Computed values

formula & symmetry & method & remark & result \\
\hline
SrRh$_{2}$Ge (strontium rhodium germanide) & Cmcm, #63 & r2SCAN meta-GGA & - & atomic volume 19.8 Å³ per atom \\
Ta$_{5}$Cu$_{4}$Ge$_{4}$ (tantalum copper germanide) & I4/m, #87 & r2SCAN meta-GGA & metallic, and in good metals electrons carry most of the heat & B/G ratio 2.11; longitudinal elastic wave velocity (v$_{l}$) 5.05 km s⁻¹; shear wave velocity 2.72 km s⁻¹; average elastic wave velocity v$_{m}$ 3.04 km s⁻¹; characteristic Debye temperature Θ 369 K; minimum lattice thermal conductivity 0.97 W m-1 K-1 \\
FrClF$_{4}$ & Immm, #71 & r2SCAN meta-GGA & - & energy separation ΔE to the next valence band 0.12 eV \\
K$_{2}$VOF$_{5}$ & Cm, #8 & r2SCAN meta-GGA & - & distance between the nearest vanadium and oxygen atoms 1.60 Å; distance between the nearest vanadium and fluorine atoms 1.84 Å; distance between the nearest potassium and fluorine atoms 2.55 Å \\
ZnIn3 & P4/mmm & r2SCAN meta-GGA & - & interband ε$_{2}$ at 3 eV 3.4; interband ε$_{2}$ at 5 eV 0.71 \\
Y3RhIn3Sn2 & P-62m & r2SCAN meta-GGA & - & Y 4d electron count per atom (filled states) 2.1; centre of gravity of the occupied Y 4d states with respect to the Fermi energy -2.44 eV; Rh 4d electron count per atom (filled states) 8.4; centre of gravity of the occupied Rh 4d states with respect to the Fermi energy -2.67 eV; In 5s electron count per atom (filled states) 1.0; centre of gravity of the occupied In 5s states with respect to the Fermi energy -6.46 eV \\
MnPtPaO6 & C2/c & HSE06 hybrid DFT & - & calculated VBM–CBM gap 1.94 eV \\
V-Mn-Ga compound VMn$_{4}$Ga & C2/m, #12 & r2SCAN meta-GGA & - & shear modulus 60.4 GPa; Young's modulus E 148 GPa; Poisson ratio 0.23; density 6.58 g/cm3; bulk modulus 90.3 GPa; universal elastic anisotropy index 2.3 \\
Ho$_{3}$YIn$_{4}$Te$_{8}$ (holmium yttrium indium telluride) & R$\bar{3}$m, #166 & r2SCAN+rVV10 & - & N(E$_{F}$) with SOC 0.02 per eV per atom \\
FeRh$_{2}$IrO$_{8}$ (iron rhodium iridium oxide) & Cmmm, #65 & r2SCAN+U & - & Fe-site V$_{zz}$ 4.42 ×10²¹ V/m²; iron electric field gradient (EFG) asymmetry parameter 0.53; Rh-site V$_{zz}$ -6.71 ×10²¹ V/m²; rhodium electric field gradient (EFG) asymmetry parameter 0.18 \\
LiSc2SnO & P4/mmm & r2SCAN meta-GGA & - & Sc quadrupolar coupling magnitude 20.0 MHz; highest Sc NQR frequency 3.97 MHz; Sn-site V$_{zz}$ -1.25 ×10²¹ V/m²; tin electric field gradient (EFG) asymmetry parameter 0.00; O-site V$_{zz}$ 0.63 ×10²¹ V/m²; oxygen electric field gradient (EFG) asymmetry parameter 0.00 \\
Mn$_{2}$(SO$_{4}$)(OH)$_{2}$ & C2/c, #15 & r2SCAN+U & - & Mn-site V$_{zz}$ -6.27 ×10²¹ V/m²; manganese electric field gradient (EFG) asymmetry parameter 0.44; Mn quadrupolar coupling magnitude 50.1 MHz; highest Mn NQR frequency 14.5 MHz; H-site V$_{zz}$ 3.98 ×10²¹ V/m²; hydrogen electric field gradient (EFG) asymmetry parameter 0.02 \\
C$_{12}$H$_{10}$Cl$_{2}$N$_{2}$Zn & P$\bar{1}$, #2 & r2SCAN+rVV10 shifted to the HSE06 gap & - & principal index of refraction at λ = 589 nm with vibration direction 46° from c 1.89; refractive index at 589 nm for light polarized at 46° to b 2.03; refractive index for 589 nm light polarised at an angle of 30° to the a-axis 2.18 \\
La-Y-In compound LaYIn$_{6}$ & P4/mmm, #123 & r2SCAN meta-GGA & - & unscreened free-electron (Drude) plasma energy 5.78 eV; lowest plasmon energy 12.03 eV; −ε$_{1}$/ε$_{2}$ at 633 nm 0.73; percentage of solar radiation absorbed by an opaque slab 29 %; light transmittance τ$_{v}$ of a 10 nm layer 19 %; hyperbolic spectral bandwidth Δ(ħω) 0.00 eV \\
Rb-Na-In compound RbNaIn$_{4}$ & P6/mmm, #191 & r2SCAN meta-GGA & - & plasma energy 2.89 eV; √⟨v_F²⟩ 5.85 ×10⁵ m/s; ρ$_{0λ}$ product 35.3 ×10⁻¹⁶ Ω m²; ħω_p,min 2.51 eV; largest intraband plasma frequency 3.06 eV; resistivity × MFP along the best axis 31.4 ×10⁻¹⁶ Ω m² \\
Mg4RhPd & P4/mmm & r2SCAN meta-GGA & - & E$_{f}$ -0.47 eV atom⁻¹ \\
Ca-Mg-Zn compound CaMgZn & P4/nmm, #129 & r2SCAN meta-GGA & - & C$_{11}$ 47.2 GPa; C$_{12}$ 33.4 GPa; C$_{13}$ 29.9 GPa; C$_{33}$ 51.8 GPa; C$_{44}$ 25.8 GPa; C$_{66}$ 35.5 GPa \\
Sr$_{5}$SbP$_{2}$ & I4/mcm, #140 & r2SCAN+rVV10 & - & average volume of strontium atoms by Bader partitioning 22.1 Å3; average volume of antimony atoms by Bader partitioning 60.2 Å3; average volume of phosphorus atoms by Bader partitioning 38.6 Å3 \\
Ca-Ag compound Ca$_{2}$Ag$_{3}$ & R$\bar{3}$m, #166 & r2SCAN meta-GGA & - & light transmittance τ$_{v}$ of a 10 nm layer 44 %; hyperbolic spectral bandwidth Δ(ħω) 0.00 eV; average interband contribution to Im(ε) in the 800–2500 nm range 31 \\
Ca-Cu-Al compound Ca$_{3}$CuAl$_{3}$ & C2/m, #12 & r2SCAN meta-GGA & - & atomic volume 24.7 Å³ per atom \\
CsAgBi$_{2}$O$_{4}$ (cesium silver bismuth oxide) & C2/m, #12 & r2SCAN+rVV10 & - & average volume of cesium atoms by Bader partitioning 32.7 Å3; average volume of silver atoms by Bader partitioning 28.3 Å3; average volume of bismuth atoms by Bader partitioning 24.1 Å3; average volume of oxygen atoms by Bader partitioning 15.1 Å3 \\
YNi2Ga3 & P6/mmm & r2SCAN meta-GGA & - & Y 4d electron count per atom (filled states) 2.1; centre of gravity of the occupied Y 4d states with respect to the Fermi energy -2.40 eV; Ni 3d electron count per atom (filled states) 8.9; centre of gravity of the occupied Ni 3d states with respect to the Fermi energy -1.91 eV; Ga 4s electron count per atom (filled states) 1.0; centre of gravity of the occupied Ga 4s states with respect to the Fermi energy -7.26 eV \\
Sc$_{4}$AuSiN & Cmcm, #63 & r2SCAN meta-GGA & - & N(E$_{F}$) with SOC 0.44 per eV per atom \\
Pb2Mn2CrO9 & P-1 & r2SCAN+U & - & rate of change of the band gap with pressure -17.8 meV/GPa; calculated derivative of the band gap with respect to ln V 1.03 eV; calculated direct-gap volume deformation potential a$_{V}$ 0.81 eV; log-log slope of magnetic moment versus volume 0.16; bulk modulus 58.0 GPa \\
TlMnAuCl6 & C2 & r2SCAN+U+rVV10 & - & atomic volume 28.4 Å³ per atom \\
Rb$_{3}$V$_{2}$Cl$_{9}$ (rubidium vanadium chloride) & P6$_{3}$/mmc, #194 & r2SCAN+U+rVV10 shifted to the HSE06 gap & - & refractive index in the long-wavelength limit 1.78; high-frequency dielectric constant 3.16; real part of the complex refractive index at 589 nm 1.82; birefringence Δn at long wavelengths 0.002; birefringence Δn at 589 nm 0.002; threshold energy for direct absorption of 1 per micrometer 2.66 eV \\
Mg-Cu compound Mg$_{3}$Cu$_{2}$ & R$\bar{3}$, #148 & r2SCAN meta-GGA & - & unscreened free-electron (Drude) plasma energy 5.86 eV; minimum principal-axis bare plasma energy ħω_p,min 5.47 eV; lowest plasmon energy 11.12 eV; −ε$_{1}$/ε$_{2}$ at 633 nm 2.8; percentage of solar radiation absorbed by an opaque slab 13 %; light transmittance τ$_{v}$ of a 10 nm layer 29 % \\
KTl2In3Br6 & C2/m & r2SCAN+rVV10 shifted to the HSE06 gap & - & refractive index in the long-wavelength limit 2.30; high-frequency dielectric constant 5.29; real part of the complex refractive index at 589 nm 2.53; birefringence Δn at long wavelengths 0.092; birefringence Δn at 589 nm 0.183; threshold energy for direct absorption of 1 per micrometer 2.39 eV \\
Ti4Ru5Ga & P4/mmm & r2SCAN meta-GGA & - & E$_{f}$ -0.78 eV atom⁻¹ \\
Ca-Y-Zn compound Ca$_{2}$YZn$_{9}$ & R$\bar{3}$m, #166 & r2SCAN meta-GGA & - & mean net atomic charge of Ca from Bader analysis 1.30 e; mean net atomic charge of Y from Bader analysis 1.62 e; mean net atomic charge of Zn from Bader analysis -0.47 e \\
SrCuBe$_{2}$F$_{8}$ (strontium copper beryllium fluoride) & C2/m, #12 & r2SCAN meta-GGA & - & atomic volume 12.5 Å³ per atom \\
Cs$_{3}$Cd$_{2}$MnBr$_{9}$ (cesium cadmium manganese bromide) & P$\bar{3}$m1, #164 & r2SCAN+U+rVV10 & - & E$_{f}$ -1.53 eV atom⁻¹ \\